We ran r2SCAN on an O atom (bonded to 2 In and 1 Ga; 2.62 Å from the defect) at interstitial H (charge -1; as H on metal; nearest metals In at 1.9 Å, Zn at 1.9 Å, In at 2.3 Å, Ga at 3.1 Å and In at 3.3 Å) in InGaZnO4 in a low-density amorphous state at 4.75 g/cm³ (remark: such values missed their lab check; a learned potential made the glass; usually not the lowest form at this charge; includes a lasting rearrangement of the glass) and found that its quadrupole coupling C_Q of ¹⁷O is 4.06 MHz and its field-gradient asymmetry η is 0.16.